DFT results

formula & space group & functional & calculated smallest direct gap [eV] \\
\hline
Sc2AlN3 & P-3m1, No. 164 & GW (G0W0@PBE) & 2.974 \\